SevenNet-l3i5 (machine-learned potential) run on Mn3Ga2Al2 (C2/m, No. 12) finished: GH = 30.50 GPa, isotropic Young's modulus in the Voigt–Reuss–Hill (VRH) scheme = 83.21 GPa, Poisson's ratio (Voigt–Reuss–Hill average) = 0.364, speed of sound (longitudinal, polycrystalline) = 4.764 km/s, aggregate shear-wave velocity VS = 2.203 km/s, θD from the mean sound velocity = 310.1 K
r2SCAN meta-GGA run on Ta4NbW11 (P-4m2) finished: lattice parameter along the a axis = 4.528 Å, unit-cell parameter c = 12.81 Å
r2SCAN meta-GGA run on La12Ag2AuZn6Al3 (C2/m, No. 12) finished: calculated density = 6.517 g/cm^3, mean nearest-neighbour distance = 3.218 Å, lattice parameter along the a axis = 9.248 Å, b lattice parameter = 16.09 Å, unit-cell parameter c = 9.250 Å, lattice angle β of the conventional cell = 109.1 deg
GGA-PBEsol run on Ta3Nb5N8 (P-6m2, No. 187), N-site C (site 1 of 4), 12.5% C doping finished: density of states within about 0.4 eV of the Fermi energy = 0.241 states/eV per atom